Compound & System & Theory & Remark & Result \\
\hline
amorphous InGaZnO4 of low density (5.53 g/cm³) & Ga atom (bonded to 4 O; 3.09 Å from the defect) at an O vacancy holding one H (charge -1; as H on metal; the missing O was bonded to 2 In, 1 Ga and 1 Zn; nearest metals Zn at 1.6 Å, In at 2.0 Å, In at 2.7 Å, Ga at 3.3 Å and Zn at 3.4 Å) & r2SCAN meta-GGA & such values missed their lab check; a learned potential made the glass; metals trap two of the electrons, and in HSE06 such forms are almost never as stable as charge +1; includes a lasting rearrangement of the glass & quadrupole coupling C_Q of ⁷¹Ga 18.2 MHz; field-gradient asymmetry η 0.64 \\
gas-phase reaction Ti(NMe2)3(NEt2) → Ti(NMe2)3 + NEt2 & - & a collision-limit estimate on ωB97M-V//PBE0-D3(BJ) & not checked against measurements; unsure, as CCSD(T) disagrees & log10 of an upper bound on the high-pressure rate constant in s⁻¹ (200 °C) -14.8; log10 of an upper bound on the high-pressure rate constant in s⁻¹ (300 °C) -8.7; log10 of an upper bound on the high-pressure rate constant in s⁻¹ (400 °C) -4.5 \\